{"compound": "nickel perrhenate (NiRe₂O₈)", "space_group": "P3̄m1", "system": "neutral nickel-on-rhenium antisite defect, 33-atom host supercell, chemical potentials taken from the elemental phases", "method": "r²SCAN", "remark": "doubtful: it includes the strain energy of another functional's geometry", "formation energy [eV]": 10.2}
{"compound": "Li3As", "space_group": "P63/mmc", "system": "neutral Ar interstitial, 24-atom cell, As-rich", "method": "PBEsol", "formation energy [eV]": 2.2}
{"compound": "Mg5Ag5Zn2", "space_group": "C2/m", "system": "neutral Ag vacancy (13-fold site), 36-atom cell, from the pure elements", "method": "HSE06", "remark": "doubtful: it includes the strain energy of another functional's geometry", "formation energy [eV]": 0.9}
{"compound": "PtHf₂Se₄Te₂", "system": "neutral tellurium vacancy (next to 3 Hf) in a sheet, 27-atom host supercell, chemical potentials taken from the elemental phases", "method": "r²SCAN", "remark": "doubtful", "formation energy [eV]": 2.0}
{"compound": "NpGe₃", "space_group": "P4/mmm", "system": "neutral neptunium vacancy, 32-atom supercell, Ge-rich conditions", "method": "SevenNet-0 (machine-learned potential)", "formation energy [eV]": 1.0}
{"compound": "ordered Zr₁.₅Ti₁.₅Au", "space_group": "Pmm2", "system": "neutral titanium-on-zirconium antisite defect (site 1 of 2), 32-atom host supercell, chemical potentials taken from the elemental phases", "method": "r²SCAN+D3(BJ)+SOC", "remark": "doubtful: it includes the strain energy of another functional's geometry", "formation energy [eV]": 0.2}
{"compound": "SnInNi₂", "space_group": "Pmm2", "system": "neutral indium vacancy (next to 2 In, 6 Ni and 1 Sn), 24-atom host supercell, chemical potentials taken from the elemental phases", "method": "r²SCAN", "formation energy [eV]": 1.8}
{"compound": "Al₃Rh₂Hf₃", "space_group": "P6̄2m", "system": "neutral hafnium-on-rhodium antisite defect, 24-atom host supercell, chemical potentials taken from the elemental phases", "method": "rMS-RPBEl", "remark": "doubtful: it includes the strain energy of another functional's geometry", "formation energy [eV]": 3.8}
{"compound": "LuCu2Si2", "space_group": "I4/mmm", "system": "neutral Cu-on-Si antisite, 25-atom cell, from the pure elements", "method": "r²SCAN+D3(BJ)-ATM", "formation energy [eV]": 1.1}
{"compound": "InAu₂Pd", "space_group": "P4/mmm", "system": "neutral palladium vacancy, 32-atom host supercell, chemical potentials taken from the elemental phases", "method": "r²SCAN+SOC", "formation energy [eV]": 0.8}
{"compound": "Au₂Cs₃I", "space_group": "P4/mmm", "system": "neutral iodine vacancy, 24-atom host supercell, chemical potentials taken from the elemental phases", "method": "PBEsol", "formation energy [eV]": 3.1}
{"compound": "PdNbTa", "space_group": "P4/nmm", "system": "neutral niobium vacancy, 24-atom host supercell, chemical potentials taken from the elemental phases", "method": "HSE06", "remark": "doubtful: it includes the strain energy of another functional's geometry", "formation energy [eV]": 3.5}
{"compound": "Ba2Pt6GaAs", "space_group": "R-3m", "system": "neutral Pt vacancy, 30-atom cell, from the pure elements", "method": "r²SCAN", "formation energy [eV]": 0.7}
{"compound": "PtHfS₄", "space_group": "P3̄m1", "system": "neutral sulfur-on-platinum antisite defect, 24-atom host supercell, chemical potentials taken from the elemental phases", "method": "r²SCAN+D3(BJ)", "formation energy [eV]": 3.0}
{"compound": "PdBaP", "space_group": "P2₁3", "system": "neutral palladium-on-phosphorus antisite defect, 24-atom host supercell, chemical potentials taken from the elemental phases", "method": "r²SCAN+SOC", "remark": "doubtful: it includes the strain energy of another functional's geometry", "formation energy [eV]": 2.0}
{"compound": "CoHfSi", "space_group": "P4/nmm", "system": "neutral hafnium vacancy, 24-atom host supercell, chemical potentials taken from the elemental phases", "method": "PBEsol", "formation energy [eV]": 4.2}
{"compound": "W₆Ti", "space_group": "R3̄m", "system": "neutral tungsten-on-titanium antisite defect, 28-atom supercell, Ti-rich conditions", "method": "PET-OMAD-S (machine-learned potential)", "formation energy [eV]": 0.4}
{"compound": "LaMn2BSi2", "space_group": "P4/mmm", "system": "neutral Si-on-Mn antisite, 24-atom cell, from the pure elements", "method": "PBEsol", "formation energy [eV]": 2.0}
{"compound": "cubic Rh₂CuO₄", "system": "neutral copper vacancy, 28-atom host supercell, chemical potentials taken from the elemental phases", "method": "WC", "remark": "doubtful: it includes the strain energy of another functional's geometry", "formation energy [eV]": 1.1}
{"compound": "In₃Pt₁₂Mo", "space_group": "P4/mmm", "system": "neutral platinum vacancy (site 2 of 5), 32-atom host supercell, chemical potentials taken from the elemental phases", "method": "HSE06", "remark": "doubtful: it includes the strain energy of another functional's geometry", "formation energy [eV]": 1.6}
{"compound": "Zn₂IrTa", "space_group": "I4̄m2", "system": "neutral tantalum-on-iridium antisite defect, 32-atom host supercell, chemical potentials taken from the elemental phases", "method": "LDA", "remark": "doubtful: it includes the strain energy of another functional's geometry", "formation energy [eV]": 2.9}
{"compound": "Al₁₂Mo₂TiTa", "space_group": "I4/mmm", "system": "neutral tantalum-on-molybdenum antisite defect, 32-atom host supercell, chemical potentials taken from the elemental phases", "method": "PBEsol", "formation energy [eV]": -0.2}
{"compound": "ordered Sn₀.₅Ge₀.₅InP₂", "space_group": "Fmm2", "system": "neutral germanium vacancy, 32-atom host supercell, chemical potentials taken from the elemental phases", "method": "HSE06", "remark": "doubtful: it includes the strain energy of another functional's geometry", "formation energy [eV]": 1.0}
{"compound": "NaCaLaF6", "space_group": "P3", "system": "neutral F vacancy (next to 1 Ca, 8 F, 2 La and 1 Na), 27-atom cell, from the pure elements", "method": "r²SCAN", "formation energy [eV]": 6.8}
{"compound": "Pd₃SrSi", "space_group": "P4/nmm", "system": "neutral palladium vacancy (9-fold site), 40-atom host supercell, chemical potentials taken from the elemental phases", "method": "OFR2", "remark": "doubtful: it includes the strain energy of another functional's geometry", "formation energy [eV]": 1.3}
{"compound": "Sn₄CuPd", "space_group": "Fmmm", "system": "neutral interstitial boron, 24-atom host supercell, chemical potentials taken from the elemental phases", "method": "HSE06", "remark": "doubtful: it includes the strain energy of another functional's geometry", "formation energy [eV]": 2.6}
{"compound": "In₇Au₂Ba₃", "space_group": "C2/m", "system": "neutral barium vacancy (20-fold site), 36-atom host supercell, chemical potentials taken from the elemental phases", "method": "HSE06", "remark": "doubtful: it includes the strain energy of another functional's geometry", "formation energy [eV]": 3.2}
{"compound": "Zn3GaO4", "space_group": "I-42m", "system": "neutral H interstitial, 32-atom cell, from the pure elements", "method": "SOGGA", "remark": "doubtful: it includes the strain energy of another functional's geometry", "formation energy [eV]": 0.3}
{"compound": "Al₄InCuO₈", "space_group": "F4̄3m", "system": "neutral indium-on-aluminum antisite defect, 56-atom host supercell, chemical potentials taken from the elemental phases", "method": "r²SCAN", "formation energy [eV]": 4.3}
{"compound": "In₄AuBa₂Ge₃", "space_group": "P4̄m2", "system": "neutral germanium vacancy (4-fold site), 30-atom host supercell, chemical potentials taken from the elemental phases", "method": "PET-OMAD-S (machine-learned potential)", "formation energy [eV]": 0.2}
{"compound": "PtZrHfS₆", "space_group": "P3m1", "system": "neutral sulfur vacancy (site 6 of 6), 36-atom host supercell, chemical potentials taken from the elemental phases", "method": "r²SCAN+D3(BJ)", "formation energy [eV]": 4.1}
{"compound": "Cu₂TiGe", "space_group": "P4/mmm", "system": "neutral interstitial oxygen, 32-atom host supercell, chemical potentials taken from the elemental phases", "method": "HSE06", "remark": "doubtful: it includes the strain energy of another functional's geometry", "formation energy [eV]": -3.1}